DFT results

formula  space group  functional  energy spacing of the two uppermost valence bands [eV]
monoclinic Re$_{3}$HS$_{4}$  #12  r²SCAN  0.04
TlSmGeS4  P21/m  r2SCAN+rVV10  0.00
triclinic C$_{15}$H$_{11}$BrN$_{2}$O  #2  r2SCAN+rVV10  0.04
Cu2MgGeSe4  I-42m  r²SCAN  0.00